formula & symmetry & case & theory & density of states within about 0.2 eV of the Fermi level [states/eV per atom] \\
\hline
Au3Ag2In & P2/m & (001) slab, 19.2 Å film & DFT-r2SCAN & 0.283 \\
Ru3Ga2Al & Cmmm & - & r2SCAN+SOC & 0.810 \\